{"formula": "Sr2Sc2O5", "sg": "No. 12", "xc": "N12", "min. optical phonon freq. at Γ (imag. as negative) [cm-1]": 101.8}
{"formula": "MgCdGe2P3As", "sg": "No. 1", "xc": "DFT (PBEsol)", "min. optical phonon freq. at Γ (imag. as negative) [cm-1]": 65.55}
{"formula": "ordered Ge0.5Si4.5C", "sg": "No. 25", "case": "+0.8% strain applied along the [100] axis", "xc": "DFT (PBEsol)", "min. optical phonon freq. at Γ (imag. as negative) [cm-1]": 78.79}
{"formula": "RbK3Zn2As2H2", "sg": "Pm", "case": "-3.6% uniaxial strain along [001], other dimensions held", "xc": "DFT (PBEsol)", "min. optical phonon freq. at Γ (imag. as negative) [cm-1]": 47.43, "mean clamped-ion dielectric constant": 6.052, "static refractive index n(0) averaged over directions": 2.460}
{"formula": "Sr2PbSnO6", "sg": "P21/c", "case": "at 4 GPa", "xc": "hybrid DFT (HSE06)", "min. optical phonon freq. at Γ (imag. as negative) [cm-1]": 86.58}
{"formula": "Hf2TiS6", "sg": "No. 164", "case": "(0001) biaxial strain, ε = +1%", "xc": "MACE-MPA-0+D3(BJ) (machine-learned potential)", "min. optical phonon freq. at Γ (imag. as negative) [cm-1]": -31.10}
{"formula": "Ti2TaIn", "sg": "No. 123", "xc": "DFT (r2SCAN)", "min. optical phonon freq. at Γ (imag. as negative) [cm-1]": 120.1}
{"formula": "AlBNP", "sg": "No. 25", "case": "(010) biaxial strain, ε = -3%", "xc": "CHGNet 0.3.0 (machine-learned potential)", "remark": "doubtful: it relaxed to a cell whose proportions differ from the given one's by over 8%", "min. optical phonon freq. at Γ (imag. as negative) [cm-1]": 172.5}
{"formula": "Ti3Ru", "sg": "No. 71", "xc": "optB88-vdW", "min. optical phonon freq. at Γ (imag. as negative) [cm-1]": 161.3}
{"formula": "Pd2AuZn3", "sg": "No. 123", "case": "under 10 GPa", "xc": "PET-MAD-S 1.6 (machine-learned potential)", "min. optical phonon freq. at Γ (imag. as negative) [cm-1]": 73.07}
{"formula": "Li2CdGeSe2Te2", "sg": "No. 42", "xc": "DFT (PBEsol)", "min. optical phonon freq. at Γ (imag. as negative) [cm-1]": 37.60}
{"formula": "La2AsTe", "sg": "No. 123", "case": "with the lattice vectors of La2AsSe", "xc": "DFT (r2SCAN)", "min. optical phonon freq. at Γ (imag. as negative) [cm-1]": 64.52}
{"formula": "HgCd4S2Se3", "sg": "R3m", "xc": "DFT (r2SCAN)", "min. optical phonon freq. at Γ (imag. as negative) [cm-1]": 20.13, "lattice thermal conductivity (κ_xx + κ_yy + κ_zz)/3 at room temperature [W/m·K]": 2.100, "lattice thermal conductivity perpendicular to the c axis at room temperature [W/m·K]": 2.435, "directionally averaged lattice thermal conductivity at room temperature without isotope scattering [W/m·K]": 2.129}
{"formula": "CoCu2Pd2", "sg": "No. 156", "case": "under 16 GPa", "xc": "DFT (PBEsol)", "min. optical phonon freq. at Γ (imag. as negative) [cm-1]": 104.0}
{"formula": "Zn2GeO4", "sg": "No. 121", "case": "with the lattice vectors of Zn2SiO4", "xc": "DFT (r2SCAN)", "min. optical phonon freq. at Γ (imag. as negative) [cm-1]": 140.2}
{"formula": "Mg2AgZn3", "sg": "No. 166", "xc": "hybrid DFT (HSE06)", "min. optical phonon freq. at Γ (imag. as negative) [cm-1]": 61.18}
{"formula": "InAl4P5", "sg": "Imm2", "xc": "DFT (r2SCAN)", "min. optical phonon freq. at Γ (imag. as negative) [cm-1]": 77.69, "lattice thermal conductivity (κ_xx + κ_yy + κ_zz)/3 at room temperature [W/m·K]": 30.32, "directionally averaged lattice thermal conductivity at room temperature without isotope scattering [W/m·K]": 30.36}
{"formula": "K2Li2ZrSe4", "sg": "No. 12", "xc": "hybrid DFT (HSE06)", "min. optical phonon freq. at Γ (imag. as negative) [cm-1]": 68.06}
{"formula": "CrCuTe4", "sg": "No. 10", "case": "(100) biaxial strain, ε = -3%", "xc": "MACE-MPA-0 (machine-learned potential)", "min. optical phonon freq. at Γ (imag. as negative) [cm-1]": 47.53}
{"formula": "BaSc2Zn2", "sg": "No. 65", "xc": "PET-OMat-S (machine-learned potential)", "min. optical phonon freq. at Γ (imag. as negative) [cm-1]": 20.29}
{"formula": "WP2", "sg": "No. 36", "case": "(100) biaxial strain, ε = -2%", "xc": "DFT (r2SCAN)", "min. optical phonon freq. at Γ (imag. as negative) [cm-1]": 169.6}
{"formula": "MgTiCuZn", "sg": "No. 216", "case": "under 15 GPa", "xc": "PET-OMat-S (machine-learned potential)", "min. optical phonon freq. at Γ (imag. as negative) [cm-1]": 158.6}
{"formula": "La2AuSb", "sg": "No. 123", "xc": "PET-OMat-S (machine-learned potential)", "min. optical phonon freq. at Γ (imag. as negative) [cm-1]": 23.09}
{"formula": "AuBiTe2", "sg": "No. 166", "case": "with the lattice vectors of InBiTe2", "xc": "DFT (PBEsol)", "min. optical phonon freq. at Γ (imag. as negative) [cm-1]": -30.14}